Computed values

At the r²SCAN level, rhombohedral LiYS2 [R-3m] shows an average volume per atom of 20.4 Å^3/atom.
At the rMS-RPBEl level, Zn5S2SeTe2 [R3m] (remark: doubtful: it includes the strain energy of another functional's geometry) shows a formation energy of -0.52 eV/atom.
According to GGA-PBEsol, Heusler FeCo2Ga (+2.4% (001) biaxial strain) has an electronic DOS in a window of about ±0.2 eV centered on the Fermi energy of 0.306 states/eV per atom, a mean magnitude of the group velocity on the Fermi surface of 5.514 10⁵ m/s, a spin polarization near EF of 44.77 %, a maximum local spin moment of 2.779 μ_B, an E_strained − E_unstrained of 9.523 meV atom⁻¹ and an average in-plane stress (tensile positive) of 5.578 GPa.
At the DFT-LDA level, tetragonal KBe4As3 [P4/mmm] shows a computed direct gap Eg,dir of 0.881 eV.
According to vdW-DF, Hf2ZrSnSe4S4 [C2/m] (remark: doubtful: it includes the strain energy of another functional's geometry) has a ΔE_mix vs. C2/m Hf2ZrSnSe8 and C2/m Hf2ZrSnS8 of 12.07 meV atom⁻¹.
According to HSE, Rb2LaAgI6 [P-3m1] (on the lattice of Cs2LaAgI6) has a computed VBM–CBM gap of 3.59 eV.
At the evGW0@r2SCAN level, trigonal GaPbIO6 [P312] (+0.5% (0001) biaxial strain) shows a computed VBM–CBM gap of 4.26 eV.
According to r2SCAN+SOC, rhombohedral V2IrC [R3m] (+1% axial strain along [11-20] at fixed cross-section) has an electronic DOS in a window of about ±0.2 eV centered on the Fermi energy of 0.499 states/eV per atom and a mean magnitude of the group velocity on the Fermi surface of 3.118 10⁵ m/s.
At the HISS+SOC level, monoclinic Cs2KAc3Te6 [C2/m] shows a hole effective mass (harmonic mean over directions) of 0.428 m₀ and a ΔE_mix vs. R-3m CsAcTe2 and R-3m KAcTe2 of 8.615 meV atom⁻¹.
At the MACE-MPA-0+D3(BJ) (machine-learned potential) level, RbK2LaBr6 [R3] shows a formation energy of -2.13 eV/atom.
At the HSE level, tetragonal RbNa2OCl [P4/mbm] shows a median optical excitation energy of 9.930 eV.
According to MACE-MPA-0+D3(BJ) (machine-learned potential), rhombohedral InGa5B2Sb8 [R3m] has an average volume per atom of 26.6 Å^3/atom.